DFT results

Calculations on the Σ13 (510)[001] symmetric tilt grain boundary in rock-salt TiN with DFT (PBEsol) (remark: not checked against measurements) yield a work of separation per unit area of 1.43 J/m2.

Calculations on a Sn atom (bonded to 4 C) of gaseous tetraethyltin (SnEt4) (isolated molecular species) with r²SCAN ΔSCF on r²SCAN+rVV10 geometries (remark: its calibration, in a metal, may not carry over) yield a Sn 3d5/2 ionization potential (IP, relative to vacuum, aligned to one experimental line) of 490.81 eV.

Calculations on the gas-phase reaction SiH3(OtBu) → SiH2 + tBuOH with transition-state theory on ωB97M-V//PBE0-D3(BJ) (remark: not checked against measurements) yield a log10(k∞/s⁻¹) at 200 °C of -21.4, a log10(k∞/s⁻¹) at 300 °C of -15.3 and a log10(k∞/s⁻¹) at 400 °C of -11.0.

With transition-state theory on r²SCAN+rVV10, we obtain for the reaction MoCl5 → MoCl4* + Cl* at a full inhibitor layer of tris(dimethylamino)(methyl)silane (bound by SiMe(NMe2)3 → SiC5H15N2* + C2H6N*; 1.3 per nm²) on bare Mo(110) (1.54 nm² cell, gas at 10 Pa) (remark: not checked against measurements; an upper limit; the adsorbed precursor is ionized, so this holds only at about one per cell; the inhibitors move aside, over an unknown barrier; with estimated vibrations) a lg(r_net / s⁻¹) per site, competing pathways excluded, T = 250 °C of 4.1, a lg(r_net / s⁻¹) per site, competing pathways excluded, T = 400 °C of 4.1 and a lg(r_net / s⁻¹) per site, competing pathways excluded, T = 550 °C of 3.6.

Calculations on an H atom (neighbours Ga at 1.67 Å (which has 3 O), Ga at 1.73 Å (3 O); nearest O at 2.60 and 2.62 Å) at an O vacancy holding one H (charge +1; as H on metal; the missing O was bonded to 3 Ga; nearest metals Ga at 1.7 Å, Ga at 2.0 Å, Ga at 2.7 Å, Zn at 3.2 Å and Zn at 3.2 Å) in amorphous GaZnO_x (Ga/Zn = 1/1) with LAK on r²SCAN geometries (remark: such values missed their lab check, which had only other elements; a learned potential made the glass) yield a quadrupolar coupling C_Q(²H) of 0.058 MHz and an EFG tensor asymmetry of 0.75.

With transition-state theory on r²SCAN+rVV10, we obtain for the reaction Mo(CO)6 → Mo(CO)5* + CO at a full inhibitor layer of trimethoxy(propyl)silane (bound by Si(nPr)(OMe)3 + H* → SiC5H13O2* + CH4O; 2.8 per nm²) on a-SiO2 (4.1 OH/nm²) (10 Pa gas pressure, 1.45 nm² cell) (remark: not checked against measurements; from a constrained structure, not a true saddle; one patch of a glass that a learned potential made; the slab has a lower form; with estimated vibrations) a log10 of the frequency factor for reaction of the adsorbed molecule in s⁻¹ at 250 °C of 12.1 and a log10 of the first-order rate constant for reaction of the adsorbed species, in s⁻¹, at 250 °C of -22.4.

With ωB97M-V/SMD//B3LYP-D4 with no outer waters, we obtain for [Cu(SO4)(OH)]2− in water (linear, singlet, ligand bound by 1 sulfuryl O; ligand, in any protonation state: sulfate) a Wiberg bond order from Cu to the ligand's sulfuryl O of 0.23 and a Cu–hydroxido Wiberg BO of 0.30.

Calculations on a surface Hf atom (bonded to 6 O, and to S of the adsorbate; 1.3 Å below the adsorbate-free surface's top heavy atom) beside reacted EtSH (split into C2H5S (on Hf) and H (on O)) on clean monoclinic HfO2(-111) surface (areal coverage of 0.76 per square nanometer) with r²SCAN ΔSCF on r²SCAN+rVV10 geometries (remark: its lab check passed, but had no case like this; other products may be lower; less sure for a transition metal in a compound) yield a Hf 4f7/2 binding energy shift relative to the substrate peak of -0.19 eV, a Hf 4f7/2 initial-state shift vs. the substrate line of -0.13 eV and a relaxation contribution to the Hf 4f7/2 chemical shift with respect to the substrate peak of -0.06 eV.

With DFT (r2SCAN), we obtain for Ru migration by the interstitial mechanism in Ti2N [P42/mnm] a Ru magnetic moment at the saddle point of 0.0 μ_B, a transition-state relaxation volume of 13.8 Å^3, a nearest ruthenium-titanium distance at the transition state of 2.12 Å and a nearest ruthenium-nitrogen distance at the transition state of 2.62 Å.

Calculations on NO* + * → N* + O* on Al-terminated Al3Ti(110), with * a surface site with optB88-vdW//rev-vdW-DF2 (remark: not checked against measurements) yield a ΔE_r (each adsorbed species calculated separately) of -3.63 eV.

With transition-state theory with Eckart tunneling on ωB97M-V//ωB97X-D3(BJ), we obtain for the gas-phase abstraction GaF3 + H → GaF2 + HF a log10 k at 100 °C (high-pressure limit, k in cm³ molecule⁻¹ s⁻¹) of -14.0, a log10 k at 200 °C (high-pressure limit, k in cm³ molecule⁻¹ s⁻¹) of -13.2, a log10 k at 300 °C (high-pressure limit, k in cm³ molecule⁻¹ s⁻¹) of -12.7 and a log10 k at 400 °C (high-pressure limit, k in cm³ molecule⁻¹ s⁻¹) of -12.3.

With r²SCAN+rVV10//PBE0-D3(BJ), we obtain for the gas-phase reaction Al(dmap)I2 → Al(CH3N(CH2)CH3)I2 + CH3CHO (dmap: 1-dimethylamino-2-propoxide) (remark: not checked against measurements) a Δ_rH(298 K) of 269.9 kJ/mol.

Calculations on the gas-phase dissociation HfCp(NMe2)⁺ (rearranged) → HfCp⁺ + NMe2 with ωB97M-V//ωB97X-D3(BJ) (remark: not checked against measurements; a ground state's spin is unsure; spin-contaminated) yield a 0 K dissociation energy of 4.28 eV.

With hybrid DFT (HSE06), we obtain for interstitial H near the a-ZrO2/a-Al2O3 interface (within amorphous Al2O3, 0.6 Å off interface 1, attached to 1 O in charge state q = +1, to 1 Al and 1 Zr in charge state q = -1) (remark: one site in one model) a net magnetic moment (spin only) in charge state +1 of 0.00 μ_B, a distance from the H atom to its nearest bonded neighbor, O, in the +1 charge state of 0.981 Å and a Q(H) from IAO analysis, charge state +1 of 0.38 e.

Calculations on ZB AlN containing 25% ytterbium (cation basis) (fully relaxed, single Al36Yb12N48 SQS) with r²SCAN+rVV10 yield an effective CN of Al of 4.0, an average length of bonds to Al of 1.914 Å, an effective CN of Yb of 4.0, an average length of bonds to Yb of 2.170 Å, an effective CN of N of 3.6 and an average length of bonds to N of 1.944 Å.

With r²SCAN+rVV10, we obtain for the band of the N-H stretch of weakly hydrogen-bonded NH bonded to Al and Si (one mode per cell) at the reacting site after the step N-H* + SiMe3(NMe2) → N-SiMe3* + HNMe2 on (NH2 + H)/AlN(10-10) at full coverage (one NH2 atop each surface Al, one H atop each surface N) (0.9 nm² surface cell) (remark: not checked against measurements; the product may have lower forms) an I_IR per cell (E ⊥ surface) of 0.7 km/mol.

With DFT (r2SCAN), we obtain for an O atom (bonded to 1 In and 2 Ga; 2.80 Å from the defect) at an O vacancy holding one H (charge +1; as H on metal; the missing O was bonded to 1 In and 2 Ga; nearest metals Ga at 1.7 Å, In at 2.2 Å, Ga at 2.4 Å, Ga at 2.7 Å and Ga at 3.5 Å) in amorphous InGaO_x (In/Ga = 3/1) (remark: such values missed their lab check; a learned potential made the glass) an oxygen-17 quadrupolar coupling C_Q of 5.14 MHz and an EFG tensor asymmetry of 0.37.

With PBE0-D3(BJ), we obtain for gaseous Ti(C5Me5)Cl3 an electric dipole moment of 5.83 D, an E(HOMO) of -7.15 eV, a calculated H-L gap of 4.72 eV, a ZPE correction to the electronic energy of 598.2 kJ/mol, a standard entropy S° at 298 K of 573 J/(mol K) and a harmonic wavenumber of the strongest infrared band of 439 cm-1.

Calculations on an In atom (bonded to 6 O; 3.00 Å from the defect) at interstitial H (charge +1; as a hydroxyl; nearest metals In at 2.5 Å, In at 2.6 Å, In at 2.7 Å, In at 2.9 Å and In at 3.0 Å) in amorphous In-Zn oxide (In:Zn = 5:1) with DFT (r2SCAN) (remark: such values missed their lab check, which had only other elements; a learned potential made the glass) yield a ¹¹⁵In NMR quadrupolar coupling parameter C_Q of 166 MHz and an EFG tensor asymmetry of 0.67.

With optB88-vdW//rev-vdW-DF2, we obtain for a layer of adsorbed CH3C on silicon-terminated NbSi2 (10-12) (supercell area of 1.53 nm²) (remark: not checked against measurements; the surface itself rearranges) an average formation energy per adsorbate with respect to CH4 and H2 gases, 6.5 adsorbates/nm² of 1.81 eV, an average formation energy per adsorbate with respect to CH4 and H2 gases, 7.8 adsorbates/nm² of 1.92 eV, an average formation energy per adsorbate with respect to CH4 and H2 gases, 9.8 adsorbates/nm² of 2.16 eV and an average formation energy per adsorbate with respect to CH4 and H2 gases, 10.4 adsorbates/nm² of 2.33 eV.

With harmonic transition-state theory on RPBE//rev-vdW-DF2, we obtain for the reaction Ni(iPr-dad)2* → Ni(iPr-dad)* + iPr-dad* on Ni/Si-terminated NiSi(111) (iPr-dad: 1,4-diisopropyl-1,4-diazabutadiene) (remark: the path may rise further; only an estimate, as no saddle converged) a log10 of the reaction probability per gas-surface collision at 300 °C of -19.8.

With DFT (r2SCAN), we obtain for an O atom (bonded to 1 In and 2 Ga; 2.81 Å from the defect) at interstitial H (charge -1; as H on metal; nearest metals Ga at 1.6 Å, Zn at 3.1 Å, Zn at 3.2 Å, Ga at 3.2 Å and Zn at 3.3 Å) in amorphous InGaZnO4 of low density (5.24 g/cm³) (remark: not checked against measurements; a learned potential made the glass; usually not the lowest form at this charge; without the cell's charged background, about 0.2 eV higher per unit of positive charge; with the core hole its sign may differ) an initial-state chemical shift of the O 1s binding energy from its mean in the defect-free film of 0.01 eV and an initial-state oxygen 1s core-electron binding energy minus that of the same atom without the defect of -0.16 eV.

With transition-state theory on HSE06-D3(BJ)//r²SCAN+rVV10, we obtain for the reaction Ru(dmbd)(CO)2* + H2 → Ru(dmbd)(CO)(H2)* + CO on β-Si3N4(0001) with 6.0 OH and 6.0 NH per nm², carrying the product of Ru(dmbd)(CO)3 → Ru(dmbd)(CO)2* + CO (10 Pa gas pressure, 1.50 nm² cell) (remark: not checked against measurements; the adsorbed and transition states count from slightly different forms of the surface; the reference surface relaxed to a lower form; the slab has a lower form) a lg(r_net / s⁻¹) per site, competing pathways excluded, T = 150 °C of -15.5, a lg(r_net / s⁻¹) per site, competing pathways excluded, T = 250 °C of -11.9, a lg(r_net / s⁻¹) per site, competing pathways excluded, T = 350 °C of -9.5 and a lg(r_net / s⁻¹) per site, competing pathways excluded, T = 450 °C of -7.7.

With r²SCAN with semicore states, we obtain for the 32 In atoms in amorphous In-Ga-Zn oxide (In:Ga:Zn = 4:2:3) (defect-free, quenched sample 6) (remark: such values missed their lab check, which had only other elements; a learned potential made the glass) a mean absolute ¹¹⁵In NQCC (C_Q) over all In nuclei of 200 MHz, an average magnitude of C_Q(¹¹⁵In) for the 3 In atoms bonded to 4 O of 157 MHz, an average magnitude of C_Q(¹¹⁵In) for the 19 In atoms bonded to 5 O of 217 MHz and an average magnitude of C_Q(¹¹⁵In) for the 10 In atoms bonded to 6 O of 180 MHz.

With r²SCAN+rVV10, we obtain for Cd-doped antipolar orthorhombic Pbca ZrO2 with 3.12% Cd on the cation sites and 1.56% charge-compensating O vacancies on the O sites (fully relaxed, single Zr31CdO63 SQS) (remark: not checked against measurements) a pseudocubic lattice parameter, shortest axis of 5.033 Å, a b_pc (a_pc ≤ b_pc ≤ c_pc) of 5.103 Å and a longest pseudocubic lattice constant of 5.263 Å.

With rev-vdW-DF2//r²SCAN+rVV10, we obtain for the etch step *NbCl2 + *Cl → NbCl3(g) (the Nb is an adatom, and takes Cl from the terrace) on Nb(110) with 0.8 Cl per nm² on its terrace (1.23 nm² cell) (remark: not checked against measurements; a higher saddle may lie on the way; the saddle may be that of another motion) an energy barrier of 0.55 eV and a reverse reaction barrier with the products still adsorbed of 0.03 eV.

Calculations on H at the coincidence interface of Al(111) with Ti-terminated TiN(111) (one solute atom per 0.90 nm², matched at 13:12 surface cells, rotated by 16.1°, TiN strained by -1.7% and -1.7%) with DFT (PBEsol) (remark: the same calculation in r2SCAN missed its lab check; an idealized interface, with no sites tried inside the TiN; the fracture surfaces are metastable; the conductor would break within itself first) yield a change in ideal work of separation per segregant atom, Rice-Wang thermodynamic model, segregant on the TiN fracture surface (negative if embrittling) of -1.37 eV.

With transition-state theory on rev-vdW-DF2//r²SCAN+rVV10, we obtain for the reaction Cl* + H* → HCl(g) (recombinative desorption) at the two atoms of one dimer (Ge-Cl and Ge-H) on otherwise uncovered Si0.5Ge0.5(001)-2×1, commensurate with the silicon lattice at −2.0% strain (2.36 nm² supercell) (remark: r2SCAN+rVV10 missed its lab check on barriers; one random arrangement of the alloy; the products lie above the transition state; the reference surface relaxed to a lower form) a log10 of k in 1/s for the activated step at a temperature of 400 °C of 2.4, a log10 of k in 1/s for the activated step at a temperature of 600 °C of 4.9, a log10 of k in 1/s for the activated step at a temperature of 800 °C of 6.5 and a log10 of k in 1/s for the activated step at a temperature of 1000 °C of 7.5.

With r²SCAN+rVV10, we obtain for HCOOH on the bare (110) surface of rutile TiO2 (non-dissociative adsorption, θ = 0.87 nm⁻²) (remark: at best metastable, as a reacted form is lower in r2SCAN+rVV10) a net charge of the adsorbed species by Bader partitioning of 0.03 e and an adsorbate-induced shift of the vacuum level of -0.51 eV.

With RPBE on r²SCAN geometries, we obtain for one impact of a neutral 15 eV Ar atom on bare Si(100), with buckled dimers (p(2×2)) (incident along the normal, on a line that passes 1.79 Å from Si at the top and 0.84 Å from Si 1.4 Å below the top, slab at 0 K) (remark: not checked against measurements; one trajectory, not a mean; too near zero to tell its sign) a reaction energy for initial slab + free projectile → relaxed slab + outgoing species at rest of 0.16 eV.

With r²SCAN+rVV10, we obtain for the reaction Al-O + H2O → Al-OH + H-O of one molecule with one Al-O bond in glassy Al2SiO5 (reactant complex, one representative bond of original length 1.8 Å between the attacked Al (bound to 4 O) and the leaving O (bound to 3 Al, at 123° and 127° to the bond)) (remark: a learned potential made the glass; other bonds change too) a Bader atomic charge Q of the attacked aluminum centre of 2.51 e, an atoms-in-molecules (AIM) net charge of the leaving oxygen of -1.66 e, a Bader charge of the molecule-derived O of -1.42 e and an atoms-in-molecules (AIM) net charge of the transferred hydrogen of 0.64 e.

Calculations on subsurface interstitial P under the Ni-terminated δ-Ni2Si(100) surface (axes b < a < c, 1.9 P atoms/nm², most stable site up to 2.15 Å deep) with r²SCAN+rVV10 on rescaled rev-vdW-DF2 geometries (remark: the same calculation in rev-vdW-DF2 missed its lab check on pure metals; the clean slab may be magnetic; a host atom moved far off its site) yield an incorporation energy of P with μ_P = E(PH3) − 3/2 E(H2) (gas-phase molecules, negative when exothermic) of -0.37 eV.